DFT results

With DFT (r2SCAN), we obtain for Sc3O2F5 [Pnma] an avg. Bader vol. (Sc) of 8.2 Å^3, an avg. Bader vol. (O) of 12.0 Å^3 and an avg. Bader vol. (F) of 11.7 Å^3.

With DFT (r2SCAN), we obtain for CuPtPSe2 [Cmc21] a B0 of 114 GPa.

Calculations on Mn3Ni [Fm-3m] with DFT (r2SCAN) yield a relative change in magnetic moment per unit volumetric strain, (dM/M)/(dV/V) of 0.58 and a bulk modulus of elasticity of 110 GPa.

Calculations on Sr3Rh7B2 [R-3m] with DFT (r2SCAN) yield a volume of 17 Å³/atom.

Calculations on Y2RhGa [P21/m] with DFT (r2SCAN) yield a reflectance dip wavelength of 430 nm and a reflectance at the dip minimum of 43 %.

Calculations on Ti6Ga2C [Fm-3m] with DFT (r2SCAN) yield a μ_0M_s of 0.26 T and a spin polarisation P(EF) of -10 %.

Calculations on K2Li2ThSe4 [C2/m] with r²SCAN+rVV10 yield an energy spacing of the two uppermost valence bands of 0.00 eV.

Calculations on HfZrMnFe [F-43m] with DFT (r2SCAN) yield a N(EF) of 1.05 per eV per atom.